Calculated properties

PBEsol ΔSCF on r²SCAN+rVV10 geometries predicts that a surface O atom (bonded to H and 2 Al, and to Ga of the adsorbate; donating 2 H bonds to O; level with the adsorbate-free surface's top heavy atom; one of 3 alike) beside the adsorbed product of the step O-H* + Ga2Cl6 → O-Ga2Cl5* + HCl on hydroxylated α-Al2O3(0001) (15.3 bridging OH/nm²) (coverage 0.73 per nm²) (remark: its lab check passed, but had no case like this; the product may have lower forms) has an O 1s core-level binding energy (CLBE, from the surface's pre-adsorption vacuum level, aligned to one measured peak) of 536.17 eV and a ΔE_B(O 1s) relative to the substrate line of 1.83 eV.

r²SCAN ΔSCF on r²SCAN+rVV10 geometries gives an O atom (in C3H8O2Ti; bonded to C and Ti) of the adsorbed product of the step (O)2Ti(OiPr)2* + H2O → (O)2Ti(OH)(OiPr)* + iPrOH (earlier: Ti(OiPr)4 binds at O-H and loses OiPr as iPrOH, then the grafted group loses OiPr as iPrOH to another O-H) on hydroxylated anatase TiO2(001) surface (4.7 terminal OH/nm²) (coverage 0.78 per nm²) (remark: its lab check passed, but had no case like this; the real surface's full reconstruction is left out; the product may have lower forms) an O 1s core-level binding energy (CLBE, from the surface's pre-adsorption vacuum level, aligned to one measured peak) of 536.48 eV, a ΔE_B(O 1s) relative to the substrate line of 0.83 eV, an O 1s CLS in the initial-state approximation, relative to the substrate peak of -0.18 eV and an O 1s final-state shift vs. the substrate line of 1.01 eV.

HSE06 ΔSCF on r²SCAN+rVV10 geometries predicts that a surface O atom (bonded to Hf, and to Al of the adsorbate; 0.1 Å above the adsorbate-free surface's top heavy atom) beside the adsorbed product of the step O-H* + O-AlMe(OiPr)* → (O)2Al(OiPr)* + CH4 (earlier: AlMe2(OiPr) monomer binds at O-H and loses Me as CH4) on OH-terminated m-HfO2(-111) (terminal OH: 2.3 nm⁻², bridging OH: 2.3 nm⁻²) (coverage 0.76 per nm²) (remark: its lab check passed, but had no case like this; the product may have lower forms) has an O 1s core-level binding energy (CLBE, from the surface's pre-adsorption vacuum level, aligned to one measured peak) of 534.55 eV and a ΔE_B(O 1s) relative to the substrate line of -0.65 eV.

PBEsol ΔSCF on r²SCAN+rVV10 geometries predicts that an O atom (bonded to O, and to Ge of the surface; one of 2 alike) of intact adsorbed O2 on clean Ge(100)-p(2×2) surface with asymmetric dimers (coverage 0.78 per nm²) (remark: at best metastable, as a reacted form is lower; less sure, as electrons probably drifted into a level that the hole pulls down) has an O 1s core-level binding energy (CLBE, from the surface's pre-adsorption vacuum level, aligned to one measured peak) of 535.89 eV.

r²SCAN ΔSCF on r²SCAN+rVV10 geometries predicts that a surface O atom (bonded to Si, and to Ta of the adsorbate; accepting an H bond from N; level with the adsorbate-free surface's top heavy atom) beside intact adsorbed TaCl5 on OH/NH-terminated β-Si3N4(0001) with 6.0 OH nm⁻² and 6.0 NH nm⁻² (coverage 0.67 per nm²) (remark: its lab check passed, but had no case like this; the surface is metastable, as it has a lower form; a bond of the surface opens) has an O 1s core-level binding energy (CLBE, from the surface's pre-adsorption vacuum level, aligned to one measured peak) of 536.63 eV.

PBEsol ΔSCF on r²SCAN+rVV10 geometries predicts that an O atom (in C8H24N4O3Ta; bonded to H and O) of the adsorbed product of the step O-Ta(NMe2)4* + O3 → O-Ta(NMe2)3(NMeCH2-OOOH)* (earlier: Ta(NMe2)5 binds at O-H and loses NMe2 as HNMe2) on (101) surface of α-cristobalite SiO2 with a single-silanol density of 4.9 nm⁻² (coverage 0.61 per nm²) (remark: its lab check passed, but had no case like this; the product may have lower forms; less sure, as electrons probably drifted into a level that the hole pulls down) has an O 1s core-level binding energy (CLBE, from the surface's pre-adsorption vacuum level, aligned to one measured peak) of 539.32 eV and a ΔE_B(O 1s) relative to the substrate line of 1.37 eV.

RPBE ΔSCF on r²SCAN+rVV10 geometries predicts that an O atom (in CO; bonded to C) of the adsorbed product of the step Ni(CO)4 → Ni(CO)3* + CO* on adsorbate-free Ir(111) (coverage 0.98 per nm²) (remark: its lab check passed, but had no case like this; the product may have lower forms) has a BE(O 1s) relative to the Fermi edge with single-line experimental calibration of 532.05 eV.

PBEsol ΔSCF on r²SCAN+rVV10 geometries predicts that an O atom (bonded to H and C, and to Cu of the surface; donating an H bond to O) of intact adsorbed MeOH on bare Cu2O(111) (coverage 0.81 per nm²) (remark: its lab check passed, but had no case like this; another termination may be more stable; the surface is metastable, as it has a lower form; includes a rearrangement of the slab) has an O 1s core-level binding energy (CLBE, from the surface's pre-adsorption vacuum level, aligned to one measured peak) of 538.97 eV and a ΔE_B(O 1s) relative to the substrate line of 2.96 eV.